bare β-Si3N4(0001), surface Si atom (bonded to 3 N, and to N of the adsorbate; 0.2 Å below the adsorbate-free surface's top heavy atom; Si-N 1.73 to 1.76 Å, Si-adsorbate N 1.85 Å) beside intact adsorbed Ta(NMe2)5, coverage 0.67 per nm²
functional: r2SCAN ΔSCF on r2SCAN+rVV10 geometries
remark: its lab check passed, but had no case like this; the surface is metastable, as it has a lower form; at best metastable, as a reacted form is lower
core-level Si 2p3/2 binding energy (from the vacuum level of the adsorbate-free surface, calibrated to one measured line): 107.40 eV
core-level Si 2p3/2 binding-energy shift (relative to the substrate's own line): 0.59 eV
initial-state part of the Si 2p3/2 shift (relative to the substrate's own line): 0.76 eV
final-state (screening) part of the Si 2p3/2 shift (relative to the substrate's own line): -0.17 eV

Si(100)-(2×1), with one Cl on each dimer atom, surface Si atom (bonded to Cl and 2 Si, and to O of the adsorbate; 1.9 Å below the adsorbate-free surface's top heavy atom; one of 2 alike) beside reacted SOCl2 (split into Cl2S (with no bond to the surface) and O (on Si)), coverage 0.85 per nm²
functional: r2SCAN ΔSCF on r2SCAN+rVV10 geometries
remark: its lab check passed, but had no case like this; other products may be lower
core-level Si 2p3/2 binding energy (from the vacuum level of the adsorbate-free surface, calibrated to one measured line): 106.60 eV
core-level Si 2p3/2 binding-energy shift (relative to the substrate's own line): 1.68 eV
initial-state part of the Si 2p3/2 shift (relative to the substrate's own line): 1.05 eV
final-state (screening) part of the Si 2p3/2 shift (relative to the substrate's own line): 0.63 eV